Tc replacing Mg (Tc_Mg) in periclase (MgO) (charge 0, spin 1/2, about D4h symmetry) was studied in PBEsol on HSE06 geometries, where its net spin on all the Mg atoms equals 0.02 electrons, its net spin on all the O atoms equals 0.19 electrons and its net spin on all the Tc atoms equals 0.79 electrons.